Calculated properties

Compound  Symmetry  System  Method  Remark  Result
L12 PdAu3  -  uniaxially strained by -1.5% along [001]  TPSS  doubtful  density of states within about 0.2 eV of the Fermi energy 0.310 states/eV per atom
rhombohedral BiRuFe2O6  No. 146  -  WC  -  density of states within about 0.2 eV of the Fermi energy 0.508 states/eV per atom; spin polarization near the Fermi level -87.45 %; largest atomic spin magnetic moment 3.379 μB